Compound & Space group & System & Functional & Remark & Result \\
\hline
AgZn$_{2}$AlS$_{4}$ & No. 121 & Ga atom occupying a Zn lattice site, substituted fraction x = 1/8 & WC & doubtful: it includes the strain energy of another functional's geometry & energy of substitution 1.4 eV \\
Ti5MoCu2 & I4/mmm & (100) surface, 11.1 Å film & BEEF-vdW & doubtful: it includes the strain energy of another functional's geometry & surface energy σ 1.9 J m-2 \\